[r²SCAN+rVV10] clean InSb(110) surface, reaction GaCl3(g) → GaCl2* + Cl* (dissociative adsorption; GaCl2 goes to the Sb atom and Cl to the In atom) at two bonded surface atoms (bare In and bare Sb), surface cell area 1.80 nm²: Ga-Sb distance at the transition state (a bond that the reaction forms) = 2.55 Å, Cl-In distance at the transition state (a bond that the reaction forms) = 2.45 Å, Ga-Cl distance at the transition state (a bond that the reaction breaks) = 3.33 Å, lower bound on the transition state's imaginary frequency = 61 cm-1